Computed values

Q: What does r2SCAN+D4 give for AgCsH2I4 (I422)?
A: The calculated smallest direct gap is 1.419 eV.

Task: estimate the BEEF-vdW result for In2Cu3Zr2 (R-3m).
Answer: formation energy -0.05 eV per atom

Q: What does HSE06+D3(BJ) give for In2Y2Se5S (Cm)?
A: The calculated smallest direct gap is 1.379 eV.

Task: estimate the PBEsol0 result for Ga3InSb4 (P-43m).
Answer: volume 29.3 Å³ per atom

Task: estimate the LDA (VWN) result for SnCdS2 (P4/mmm).
Answer: density of states within about 0.2 eV of the Fermi level 0.181 states/eV per atom and mean Fermi velocity 7.367 10⁵ m/s

Q: What does DFT-PBEsol give for VW4C5 (P-6m2)?
A: The density of states within about 0.2 eV of the Fermi level is 0.326 states/eV per atom, the shear modulus (Hill average) is 251.4 GPa, the Young's modulus (Hill average) is 618.7 GPa, the elastic constant C11 is 674.1 GPa, the elastic constant C12 is 244.9 GPa and the elastic constant C13 is 174.9 GPa.

Task: estimate the DFT-PBEsol result for MoNiGe (Pnma).
Answer: calculated band gap 0.00 eV

Q: What does DFT (r2SCAN) give for Cu9Au2Al (P-3m1)?
A: The volume is 12.8 Å³ per atom.